At the PBEsol level, BeMgS4 [P21/c] shows a theoretical lowest direct band-gap energy E_dir of 2.010 eV.
According to PBEsol, ordered Ga0.75Al0.25N [P-4m2] has a theoretical E_gap of 2.22 eV. In experiments on Ga0.75Al0.25N (alloy, amorphous), the optical gap is 4.1 eV (film, from transmission cutoff near 300 nm, UV-visible transmission).